rhombohedral sodium indium iodide (NaInI$_2$) (R3m) by r²SCAN+rVV10 → m$_e$* in the ab plane 0.70 m₀, electron effective mass along the c axis 1.4 m₀
monoclinic MnAs$_2$Se$_4$ (C2/m) by r²SCAN+rVV10 → electron effective mass along [010] 0.14 m₀, m$_e$* at 3° from [10−1] 0.53 m₀, m$_e$* at 5° from [101] 2.9 m₀